{"compound": "Sn4Na8O11", "space_group": "P1, no. 1", "method": "DFT-r2SCAN", "mean Bader charge on sodium atoms [e]": 0.86, "mean Bader charge on tin atoms [e]": 2.14, "mean Bader charge on oxygen atoms [e]": -1.40}
{"compound": "NpMgLi2Se4", "space_group": "P2/m, no. 10", "method": "DFT-r2SCAN", "me* [m_0]": 10.00}
{"compound": "CrOF3", "space_group": "P41, no. 76", "method": "r²SCAN+U", "band-gap shift per unit pressure [meV/GPa]": -4.8, "calculated change in band gap per unit volumetric strain [eV]": 0.18, "calculated aV (lowest direct gap) [eV]": 0.48, "log-log slope of magnetic moment versus volume": -0.15, "bulk modulus (K) [GPa]": 36.7}
{"compound": "Zn7Ba2F18", "space_group": "P-1, no. 2", "method": "DFT-r2SCAN", "main component Vzz of the EFG tensor at Ba [×10²¹ V/m²]": 2.35, "Ba-site field-gradient asymmetry parameter": 0.90, "unsigned quadrupole coupling constant (QCC) of Ba [MHz]": 13.4, "highest ν_NQR(Ba) [MHz]": 7.55}
{"compound": "GaNi2Y4Ge4", "space_group": "C2/m, no. 12", "method": "DFT-r2SCAN", "average imaginary part of the interband relative permittivity (800–2500 nm)": 29}
{"compound": "C6H8AgIN2", "space_group": "P-1, no. 2", "method": "r²SCAN+rVV10", "me* [m_0]": 2.40}
{"compound": "Zn3CuTi4", "space_group": "P4/mmm, no. 123", "method": "DFT-r2SCAN", "CIE 1976 lightness": 76, "CIE 1976 a* coordinate": 2, "CIE 1976 b* coordinate": -3, "C*ab": 3}
{"compound": "CsGeVF6", "space_group": "P1, no. 1", "method": "r²SCAN+U", "electron DOS mass mde [m_0]": 23, "effective density of states for electrons at T = 300 K [per cm³]": 2.7e+21, "energy offset of the next same-spin conduction band [eV]": 1.37, "opposite-spin CB edge relative to the overall CB minimum [eV]": 1.20, "effective mass of holes [m_0]": 23, "hole density-of-states effective mass [m_0]": 16}
{"compound": "CuSr2Si3", "space_group": "Fmmm, no. 69", "method": "DFT-r2SCAN", "3d-projected electron count per Cu site in the occupied bands": 9.8, "occupied Cu 3d band center relative to the Fermi level [eV]": -3.34, "3p-projected electron count per Si site in the occupied bands": 3.5, "occupied Si 3p band center relative to the Fermi level [eV]": -2.73}
{"compound": "Gd3IO8", "space_group": "Cmcm, no. 63", "method": "DFT-r2SCAN", "mean atomic volume [Å³/atom]": 12.8}
{"compound": "SrCaGaSn", "space_group": "Amm2", "method": "DFT-r2SCAN", "unscreened Drude plasma energy [eV]": 2.34, "minimum unscreened ħω_p over polarizations [eV]": 1.06, "lowest volume plasmon energy Ep [eV]": 11.48, "onset of interband transitions [eV]": 0.40, "solar absorptance αs (opaque) [%]": 55, "T_lum (film thickness 10 nm) [%]": 28}
{"compound": "RuCoMnSb", "space_group": "F-43m, no. 216", "method": "DFT-r2SCAN", "N(EF) including spin-orbit coupling [per eV per atom]": 0.32}
{"compound": "calcite-type CdCO3", "method": "DFT-r2SCAN", "average Bader volume per Cd atom [Å3]": 14.2, "average Bader volume per C atom [Å3]": 3.1, "average Bader volume per O atom [Å3]": 13.4}
{"compound": "CaY2Se4", "space_group": "Pnma", "method": "r²SCAN+rVV10", "4d-projected electron count per Y site in the occupied bands": 1.8, "4p-projected electron count per Se site in the occupied bands": 4.9, "mean energy of the filled selenium 4p states measured from the valence band edge [eV]": -2.03}
{"compound": "Pb2RaS3", "space_group": "Immm, no. 71", "method": "r²SCAN+rVV10", "mean atomic volume [Å³/atom]": 29.3}
{"compound": "(NH4)2SnCl6", "space_group": "Fm-3m", "method": "r²SCAN+rVV10", "distance between the nearest nitrogen and hydrogen atoms [Å]": 1.02, "distance between the nearest tin and chlorine atoms [Å]": 2.44}